Formula	Symmetry	System	experiment	Functional	Remark	Result
SnBiSbTe4	-	sheet	-	HSE06@PBE	doubtful	VBM depth below vacuum 5.0 eV
Au1 Pt1	Cmmm	1:1 superlattice	-	DFT-PBE	-	average volume per atom 17 A^3/atom
Ge1 O4 Si1	P21	-	-	DFT-PBE	-	theoretical energy band gap 4.2 eV
Pb2 S1 Se2 Sn2 Te1	P4/mmm	1:1 superlattice	-	MS2	-	average volume per atom 28 A^3/atom
LuTlPI	-	sheet, two layers, turned 180°, Tl over I	-	rVV10	-	theoretical lowest direct band-gap energy E_dir 2.027 eV
Bi2 Se1 Te2	-	atomically thin sheet	-	DFT-r2SCAN	-	theoretical lowest direct band-gap energy E_dir 1.490 eV
Cd1 Mg2 O4 Zn1	P-4m2	2:2 superlattice	-	PBE0@PBE	-	theoretical energy band gap 3.7 eV
Al1 Ga1 N1 P1	Pm	1:1 superlattice	-	r²SCAN+D3(BJ)	-	electronic density of states near the Fermi level (within about 0.4 eV) 0.051 states/eV per atom
Mo1 Se1 Te1	-	atomically thin sheet	-	DFT-HSE06	doubtful	electron affinity (EA) 4.1 eV
Ag1 Cu1 In2 S2 Se2	P-4	2:2 superlattice	-	PET-OMat-S (machine-learned potential)	-	K_0 53 GPa
Pt3Sb	I4/mmm	-	-	PET-OMat-S (machine-learned potential)	-	enthalpy of formation -0.2 eV/atom
As4 Mg3 Sb2	P-43m	-	-	DFT-PBEsol	-	enthalpy of formation -0.1 eV/atom
Br1 In2 P1	Pmn21	-	-	DFT-PBEsol	-	average volume per atom 27 A^3/atom
Ag1 As1 Au1 Na1	Amm2	1:1 superlattice	-	DFT-PBEsol	-	electronic density of states near the Fermi level (within about 0.4 eV) 0.145 states/eV per atom
Ge1 Pd1 Pt1 Si1	Pm	1:1 superlattice	-	SCAN	doubtful: it includes the strain energy of another functional's geometry	enthalpy of formation -0.6 eV/atom
Mo4NiPtAg2	Pmm2	1 + 1 superlattice	-	DFT-PBEsol	-	electronic density of states near the Fermi level (within about 0.4 eV) 0.778 states/eV per atom
Cd1 S2 Zn1	P3m1	-	-	mBJ	-	reciprocal of the direction-averaged inverse hole effective mass 0.669 m0
Al6 Au1 Sn1	P4/mmm	1:1 superlattice	-	PET-OMat-S (machine-learned potential)	-	enthalpy of formation 0.0 eV/atom
Cd1 Mg1 O4 Zn2	P4/mmm	1:1 superlattice	-	SevenNet-l3i5 (machine-learned potential)	-	enthalpy of formation -1.5 eV/atom
211 MAX phase Nb2AlC	-	-	density 6.5 g/cm³ (theoretical density from lattice parameters), a = 3.103, c = 13.83 Å	DFT-PBE	-	crystallographic density D_x 6.388 g/cm3; avg. NN distance r_NN 2.356 angstrom; unit cell dimension a 3.113 angstrom; unit-cell edge length c 13.93 angstrom; avg. distance from Al to its 12 NNs 2.993 angstrom
Bi1 S3 Sb1	-	atomically thin sheet, two monolayers in the same orientation, sulfur above bismuth	-	DFT (LDA)	doubtful	VBM depth below vacuum 6.0 eV
Co1 Si1 Ti1	Pnma	-	-	PET-OMat-S (machine-learned potential)	-	average volume per atom 13 A^3/atom
S3 Se4 Sn4 Te1	P3m1	-	-	DFT-r2SCAN	-	electronic density of states near the Fermi level (within about 0.4 eV) 0.110 states/eV per atom
Bi1 S4 Sb1 Sn1	-	atomically thin sheet, two monolayers in the same orientation, sulfur above antimony	-	DFT (LDA)	doubtful	electron affinity (EA) 5.4 eV
Cu3Te2	P4mm	-	-	PET-OMat-S (machine-learned potential)	-	enthalpy of formation 0.0 eV/atom
Cd2TeSe	P4/nmm	2 + 2 superlattice	-	DFT-PBE	-	average volume per atom 26 A^3/atom
Hf1 Li2 Ta1	Pmm2	-	-	MS2	doubtful: it includes the strain energy of another functional's geometry	enthalpy of formation 0.4 eV/atom
Ba1 O3 Ta1	Pm-3m	-	-	MACE-MPA-0 (machine-learned potential)	-	enthalpy of formation -3.0 eV/atom
Al2 As1 Sb1	P-4m2	1:1 superlattice	-	DFT-PBEsol	-	m_e* 0.11 m0
Lu1 O3 Y1	P-3m1	4:4 superlattice	-	HSE06@PBE	-	theoretical energy band gap 5.9 eV
Hg4 S1 Se2 Te1	P3m1	1:1 superlattice	-	DFT-PBE	doubtful	C44 10.87 GPa; ν_VRH 0.371; longitudinal acoustic velocity (polycrystalline average) 2.749 km s⁻¹; polycrystalline shear wave velocity 1.246 km s⁻¹; Debye temperature from elastic wave velocities 132.3 K
Mo1 Ni6 Sn1	P21/m	2:2 superlattice	-	DFT-PBEsol	-	crystallographic density D_x 9.872 g/cm3; avg. NN distance r_NN 2.484 angstrom; unit cell dimension a 4.449 angstrom; lattice constant b 4.183 angstrom; unit-cell edge length c 10.25 angstrom; interaxial angle β in the conventional cell 90.33 deg